Cd₅Mg₂Te₇ (R3m, #160) by SCAN -> theoretical bandgap energy 1.29 eV
ScInS₂ (R3m, #160), at 1 GPa by HSE06 -> theoretical bandgap energy 0.80 eV
BiSbTe3, sheet by HSEsol -> theoretical bandgap energy 1.16 eV
Sb₂Al₃PAs₄ (Imm2, #44) by vdW-DF-cx -> theoretical bandgap energy 0.00 eV
V₅CuOs₄ (P4/mmm, #123) by r2SCAN-L -> theoretical bandgap energy 0.00 eV
BeHgZn₃Se₅ (C2, #5), Imm2 order with 20% unlike pairs by HSE12 -> theoretical bandgap energy 2.18 eV
CaLaN (P4/nmm, #129) by HSE06 -> theoretical bandgap energy 0.00 eV
body-centered cubic aluminium, at 2.5 GPa by AM05 -> theoretical bandgap energy 0.00 eV; vs expt.: Al (Fm-3m) at ambient pressure: band gap 0 eV (a metal, no gap)
Sc₅PSe₄ (I4/m, #87), +1.6% uniaxial strain along [100] by HSE06 -> theoretical bandgap energy 0.00 eV
CdNi2Br6 (P-31m) by evGW@r2SCAN -> theoretical bandgap energy 5.42 eV
Cu₂HgGeSe₃Te (Cm, #8), +2.4% uniaxial strain along [010] by HSE06 (remark: doubtful) -> theoretical bandgap energy 0.34 eV
Ba₂HfOS₃ (Immm, #71), -0.5% biaxial strain in the (001) plane by PBEsol -> theoretical bandgap energy 1.56 eV
MgPd₄O₈ (R-3m, #166), +2.4% shear strain between [11-20] and [1-100] by HSE03+SOC (remark: doubtful) -> theoretical bandgap energy 0.61 eV
TaVP2O10 (P4mm) by WC -> theoretical bandgap energy 1.55 eV
SnPtS₂Se₂ (Pm, #6) by GLLB-SC -> theoretical bandgap energy 1.07 eV
Ti₆ScInN₂ (P4/mmm, #123) by HSE06 -> theoretical bandgap energy 0.00 eV
C₁₀H₆O₆ (C2/c, #15) by rVV10 -> theoretical bandgap energy 2.25 eV
indium(I) fluoride (Fm-3m, #225) by LDA -> theoretical bandgap energy 0.43 eV
Sr₄CaCd (P4/mmm, #123) by HSEsol -> theoretical bandgap energy 0.00 eV
Na₂YBiO₄ (P2/m, #10) by DD-PBE0 -> theoretical bandgap energy 3.69 eV
Li₂InAlSSe₃ (P1, #1) by PBEsol -> theoretical bandgap energy 2.28 eV
TiAgGa (P6₃/mmc, #194), +1.5% biaxial strain in the (0001) plane by PBEsol -> theoretical bandgap energy 0.00 eV
Nb₃VSe₁₀ (Pm, #6), +2% biaxial strain in the (001) plane, other dimensions held by HSE06+D3(BJ) -> theoretical bandgap energy 0.49 eV
SiC (P3m1) by RS-DDH -> theoretical bandgap energy 2.77 eV; vs expt.: SiC (α, P63mc): band gap 2.9 eV (indirect, approximate)